Within optB86b-vdW, K2CdI2F2 (I4/mmm) is found to have a formation energy of -1.9 eV/atom.